Simulation summary

RaF2 (space group Fm-3m, cubic) was studied in DFT (r2SCAN), where its bulk modulus K equals 55 GPa.
Within hybrid DFT (HSE06), AgCuTi2Zr2 (space group P4mm, tetragonal) is found to have a bulk modulus K of 115 GPa.